DFT results

formula; symmetry; system; theory; calculated band gap [eV]
CaIn2; R-3m; -; PBEsol; 0.00
Hf5Bi4; I4/m; +0.8% biaxial strain in the (001) plane; HSE06; 0.00
MgCd3Te4; P-4m2; -; HSE06; 1.86
Hf3Zr2CrN6; P2/m; +2% uniaxial strain along [100]; r2SCAN; 0.00